Computed values

We ran HSE06 on NaCuO2 (C2/m) and found that its computed E_g (direct) is 2.86 eV.